Calculated properties

compound  system  method  remark  result
zinc oxide (ZnO)  N_O-S_O, in its lowest form at each charge  r2SCAN meta-GGA  not checked against measurements  minimum principal component of the elastic dipole tensor for q = 0 (positive = expansive) 9.4 eV; intermediate eigenvalue of the elastic dipole tensor in charge state 0 (positive for lattice expansion) 12.4 eV; largest eigenvalue of the defect force-dipole tensor at charge 0 (positive when the defect expands the lattice) 12.4 eV
gallium zinc oxide (amorphous, 1 Ga per 2 Zn)  H atom (of a hydroxyl; nearest O at 0.981 and 2.02 Å; its O has Ga at 1.94 Å (which has 3 O), Zn at 2.10 Å (4 O), Zn at 2.12 Å (4 O)) at interstitial H (charge -1; as a hydroxyl; nearest metals Zn at 2.4 Å, Zn at 2.5 Å, Ga at 2.6 Å, Zn at 2.7 Å and Ga at 3.2 Å)  r2SCAN meta-GGA  such values missed their lab check, which had only other elements; a learned potential made the glass; the structure isn't a minimum in HSE06; metals trap two of the electrons, and in HSE06 such forms are almost never as stable as charge +1; includes a lasting rearrangement of the glass  ²H NMR quadrupolar coupling parameter C_Q 0.250 MHz; electric field gradient asymmetry parameter 0.02